Computed values

1. Bi2Sc3Te [C2/m, monoclinic]: r²SCAN+rVV10 density of states at the Fermi level 0.39 per eV per atom
2. Al2Ba3Sn3 [Cmcm, orthorhombic]: r²SCAN density of states at the Fermi level 0.26 per eV per atom